Computed values

- LaIr2CdBi2 [P-4m2]: DFT (PBEsol) crystal density 11.99 g/cm^3, ΔE vs. competing phases 207 meV per atom, DOS at the Fermi level 0.73 per eV per atom
- (111) Co$_7$Ni$_8$Ga surface [Pmm2]: DFT (r2SCAN) surface energy 2.45 J/m^2
- (10$\bar{1}$0) D024 ZrPd$_3$ surface [P6$_3$/mmc]: r2SCAN+rVV10 surface energy 2.25 J/m^2
- (221) L12 Ni$_3$Pt surface: DFT (r2SCAN) surface energy 2.12 J/m^2